{"compound": "sapphire (Al2O3)", "system": "N-for-O substitution paired with a Hf-for-Al substitution, charge -1, spin 1/2, about C1 symmetry, nucleus: O with 4 Al at 1.85 to 1.98 Å, 3.36 Å from the atom with the most spin", "method": "DD-PBE0 on HSE06 geometries", "isotropic ¹⁷O HFCC [MHz]": -10.7, "axial component of the ¹⁷O hyperfine tensor, (A∥ − A_iso)/2 [MHz]": -1.23, "e²qQ/h for ¹⁷O [MHz]": 2.27, "net unpaired spin inside the atomic Voronoi polyhedron [electrons]": 0.021}